crystal; space group; method; energy above the ground-state hull [meV atom⁻¹]; energy of cohesion [eV per atom]; ρ_calc [g/cm3]
AgPu(PO4)2; P-1; r²SCAN; 45; 5.27; 5.10